- orthorhombic AuKS2 [Pmmm, no. 47]: PBEsol (remark: doubtful) static dielectric constant 10.0
- monoclinic Pd2TlRbCs2S4 [Cm, no. 8]: HSE06 highest zone-centre vibration of the computed cell 329.5 cm⁻¹, energy of mixing from CsRbPdS2 and CsTlPdS2 in the Imm2 structure -3.284 meV/atom
- monoclinic InLaSe2 [P21/m, no. 11]: PET-OMAD-S (machine-learned potential) bulk modulus 50 GPa
- rhombohedral Ti2HfSe6 [R-3, no. 148]: rVV10 formation energy -1.14 eV/atom
- tetragonal AlPS4 [I-4, no. 82], biaxially strained by +1% in the (001) plane: r2SCAN theoretical band gap 2.81 eV
- In2Al2P3Sb [Amm2]: LDA volume 24.3 Å³/atom
- triclinic C2FNO [P-1, no. 2]: rVV10 bulk modulus 8 GPa
- orthorhombic AlGa2As3 [C222, no. 21]: r2SCAN (remark: doubtful) mean electron effective mass 0.09 m_e
- AlW2C2 [Immm]: HSE12s+SOC density of states within about 0.2 eV of the Fermi level 0.262 states/eV per atom
- TiHfS3Se [P3m1]: rVV10 volume 22.0 Å³/atom
- triclinic ZrHgAg2S2TeSe [P1, no. 1]: MACE-MPA-0 (machine-learned potential) volume 28.7 Å³/atom
- CaHfIrAl [F-43m]: LDA theoretical smallest direct gap 1.495 eV